{"formula": "InGaSe2", "sg": "P3m1", "case": "sheet, 2 layers", "xc": "PBE+D3(BJ)", "computed direct gap E_g,dir [eV]": 1.082}
{"formula": "ordered Al0.5In0.5BN2", "sg": "#8", "xc": "DFT-LDA", "effective mass of electrons [m₀]": 0.32}
{"formula": "Ta3CN2", "sg": "Amm2", "xc": "PET-OMAD-S (machine-learned potential)", "cell volume per atom [Å³/atom]": 11.5}
{"formula": "AlMo2Li3O6", "sg": "#12", "case": "(1 0 0) facet, 13.5-Å-thick slab", "xc": "DFT (PBE)", "average DOS within approximately ±0.2 eV of the Fermi level [states/eV per atom]": 0.238}
{"formula": "rock-salt InN", "case": "point defect Va_In[0], simulation box of 32 atoms", "xc": "DFT-LDA", "remark": "doubtful", "average DOS within approximately ±0.4 eV of the Fermi level [states/eV per atom]": 0.380}
{"formula": "Al4NiIr2Ru", "sg": "#166", "xc": "DFT (PBE)", "average DOS within approximately ±0.2 eV of the Fermi level [states/eV per atom]": 0.461}
{"formula": "BP", "case": "two-dimensional (2D) nanosheet", "xc": "DFT (PBE)", "CBM depth below vacuum [eV]": 4.23}
{"formula": "SnSi4GeC4", "sg": "Cm", "xc": "revPBE", "remark": "doubtful: it includes the strain energy of another functional's geometry", "formation energy from the elements [eV atom⁻¹]": 0.25}
{"formula": "ordered Sn0.125Si0.875C", "sg": "#216", "case": "point defect Va_C[0] (next to 3 Si and 1 Sn), 32-atom cell, chemical potentials of the pure elements", "xc": "MACE-MPA-0 (machine-learned potential)", "E_f [eV]": 1.61}
{"formula": "Al5InSe4S2", "case": "sheet", "xc": "DFT (r2SCAN)", "remark": "doubtful", "E_vac − E_VBM [eV]": 5.86}
{"formula": "GaInS3", "sg": "#161", "case": "(11-20) facet, 6.4-Å-thick slab", "xc": "DFT (PBE)", "E_vac − E_VBM [eV]": 6.27}
{"formula": "S", "sg": "#152", "case": "point defect Bi_S, 1 in every 27 substituted", "xc": "DFT (PBE)", "net μ_spin per cell [μB]": 1, "largest local magnetic moment (spin contribution) [μB]": 0.270}